1. wurtzite GaN with 20.8% Sc on the cation sublattice, σ = 0, monodomain, single SQS configuration, Ga38Sc10N48: DFT-r2SCAN (remark: not checked against measurements) piezoelectric constant e33 1.24 C/m², piezoelectric constant e31 -0.47 C/m², piezoelectric constant e15 -0.27 C/m², piezoelectric constant e31,f of a clamped film -0.95 C/m²
2. CH3C(C)CCH3 on Ru/Si-terminated RuSi(110) (CsCl prototype): r2SCAN+rVV10//rev-vdW-DF2 (remark: the same calculation in rev-vdW-DF2 missed its lab check) formation energy (against CH4(g) and H2(g)) 5.33 eV
3. monoclinic ZrO2, point defect Si(Zr), total magnetic moment 1 μB for q = -1 and 0 μB for q = -2: DFT-HSE06 (remark: the host also self-traps holes; such energies were too low in their lab check) vertical emission energy if radiative (hole capture at charge -2) 3.67 eV
4. the gas-phase reaction Ru(CO)4(NMe3) → Ru(CO)3(NMe3) + CO: a collision-limit estimate on r2SCAN-D4//PBE0-D3(BJ) (remark: not checked against measurements) log10 of an upper bound on the high-pressure rate constant in s⁻¹ (200 °C) 4.2, log10 of an upper bound on the high-pressure rate constant in s⁻¹ (300 °C) 6.7, log10 of an upper bound on the high-pressure rate constant in s⁻¹ (400 °C) 8.5
5. diamond cubic Si [#227], point defect Tl(Si), charge 0, spin 1/2, about C3v symmetry, nucleus: Si with 4 Si at 2.35 to 2.36 Å, 3.71 Å from the atom with the most spin, mean of 3 alike: DFT-HSE06 (remark: probably depends on the cell's size; the isotropic part lacks core polarization) isotropic ²⁹Si hyperfine coupling a -9.29 MHz, axial ²⁹Si hyperfine coupling b (A∥ = a + 2b) -4.86 MHz
6. cubic Y2O3 [#206], Ge(Y)–N(O), charge +4, C1 symmetry, local vibrational mode: the 4th highest of 4 found about its light atoms: DFT-r2SCAN (remark: its lab check passed, but had no case like this; may lie within the host's longitudinal optical band) isotope shift of the harmonic wavenumber (¹⁵N in place of ¹⁴N at the defect's N) -14.3 cm-1
7. bare W(110) surface, bis(ethylcyclopentadienyl)ruthenium adsorbed on a full inhibitor layer of 3-hexyne (bound by hexyne → C6H9* + ½ H2; 3.4 per nm²), less one molecule per cell,, in-plane cell area 1.48 nm²: r2SCAN+rVV10 (remark: not checked against measurements) molecular adsorption energy (negative if bound) -0.89 eV
8. Y- and Ta-codoped o-ZrO2 (Pca2₁), Y at 12.5% and Ta at 12.5% of the cation sublattice, fully relaxed Zr24Y4Ta4O64 supercell, one special quasi-random structure: r2SCAN+rVV10 mean Born effective charge of Y 4.02 e, mean Born effective charge of Zr 5.38 e, mean Born effective charge of Ta 6.30 e, mean Born effective charge of O -2.66 e
9. stack of two oppositely oriented HfSe2 monolayers in the AbC CbA arrangement, under a normal load of 8 GPa, stacking sequence read from the bottom, uppercase = anion: rev-vdW-DF2 (remark: not checked against measurements; sensitive to the choice of valence shells) energy (enthalpy) relative to AbC AcB stacking 350.33 meV per unit cell, interlayer spacing between the facing atomic planes 3.043 Å
10. rhombohedral MoF3 [#167]: r2SCAN+rVV10//rev-vdW-DF2 (remark: not checked against measurements; has imaginary modes; open d shells are described poorly without a U) energy of formation -2.61 eV per atom
11. H interstitial in amorphous In-Zn-O (In:Zn = 5:1), structure 7, 174 atoms per cell: HSE06 (relaxed in HSE06) (remark: a learned potential made the glass; the activation energy is too high, to judge by measurements) long-range migration barrier from the deepest site (charge +1) 1.34 eV
12. orthorhombic Ta3N5 [#63], point defect W(i): DFT-HSE06 (remark: a lower state may be missing; an unsure finite-size correction; a charge may not be stable; this method missed its lab check on levels) zero phonon line (hole capture at charge +5) 1.17 eV, relaxation energy (hole capture at charge +5) 0.68 eV, mean phonon energy (hole capture at charge +5) 55 meV, lower bound on the Huang Rhys factor (hole capture at charge +5) 12.4, classical barrier to nonradiative capture (hole capture at charge +5) 0.09 eV
13. [CaCl(OH)(H2O)5] (solvent: water), distorted pentagonal bipyramidal, singlet: ωB97M-V/SMD//B3LYP-D4 with no outer waters intrinsic atomic orbital charge on Ca 1.75 e, intrinsic atomic orbital charge on the Cl ligand -0.92 e, mean intrinsic atomic orbital charge per water ligand -0.02 e, intrinsic atomic orbital charge on the hydroxide ligand -0.73 e, intrinsic atomic orbital charge on the most positive H 0.428 e
14. amorphous oxide with a metal composition of In:Ga:Zn = 2:1:2, In atom (bonded to 5 O; 3.54 Å from the defect) at an O vacancy holding two H (charge +2; as one H on metal and a hydroxyl; the missing O was bonded to 1 In, 1 Ga and 2 Zn; nearest metals Zn at 1.8 Å, Zn at 2.0 Å, Ga at 2.2 Å, In at 2.9 Å and Zn at 3.3 Å): DFT-r2SCAN (remark: not checked against measurements; a learned potential made the glass; without the cell's charged background, about 0.2 eV higher per unit of positive charge; with the core hole its sign may differ) initial-state In 1s binding-energy shift (relative to its element's mean in the defect-free film) 0.34 eV, initial-state In 1s binding-energy shift (relative to the same atom without the defect) 0.14 eV
15. fcc Cu(111) / one sheet of graphene / fcc Cu(111) junction, listed from the bottom up, strained by up to 1.3%, close-packed rows parallel, the two leads aligned, taking the sheet's zigzag rows: r2SCAN+rVV10 (remark: the same calculation in r2SCAN missed its lab check; an idealized interface) work of adhesion (between the graphene and the upper Cu) 0.52 J/m²
16. C dangling bond (backed by three Si, a C adatom on the hollow site) near the interface of SiO2 on the polar faces of 4H-SiC (model 3), 0.4 Å from interface 1 on the amorphous SiO2 side, Si-face (0001) 4H-SiC/SiO2 interface: HISS (remark: one site in one model; shallow levels aren't counted) stable charge with the Fermi level at the VBM of 4H-SiC 1 e, stable charge with the Fermi level at the CBM of 4H-SiC -1 e